With MGGAC, we obtain for ordered CaIn₀.₅Ga₀.₅P (space group P4mm, no. 99) a D(E) averaged from about 0.4 eV below to about 0.4 eV above EF of 0.231 states/eV per atom.
Calculations on the point defect Ni_V (7-fold site) in V₅S₄ (space group I4/m, no. 87) (1 of 15 replaced) with BLYP (remark: doubtful: it includes the strain energy of another functional's geometry) yield an energy of substitution of 1.0 eV.
With PET-OMat-S (machine-learned potential), we obtain for Lu₄As₂SbBi (space group P2/m, no. 10) a volume of 26 Å³/atom.
With PBEsol+D3(BJ), we obtain for the (311) surface of alpha-Sn (space group Fd-3m) (7.9 Å film, hydrogen-capped) an EA of 3.9 eV.
With r²SCAN, we obtain for the point defect As_Si (site 1 of 3) in Mn₁₁Si₅ (space group Pm3̄m, no. 221) (1 of 10 replaced) (remark: doubtful: the cells may be in different spin or electronic states, so their differences needn't come from the stated change) an energy of substitution of 0.2 eV.
Calculations on Mn substituting for Cu in BeCu2SiTe4 (space group I-42m) (1 in 8) with HSE yield an energy of substitution of 0.4 eV.
With HISS, we obtain for Au₄Cu₂Zn₃(010) surface (space group C2/m, no. 12) (film 3.8 angstroms in thickness) (remark: doubtful) a D(E) averaged from about 0.2 eV below to about 0.2 eV above EF of 0.285 states/eV per atom.
With HSE, we obtain for the neutral point defect Ti_Zr (site 2 of 2) in ordered Hf₀.₂Zr₀.₄Ti₀.₄N (space group I4mm, no. 107) (50-atom cell, chemical potentials of the pure elements) (remark: doubtful: it includes the strain energy of another functional's geometry) a defect formation enthalpy ΔHf of 0.2 eV.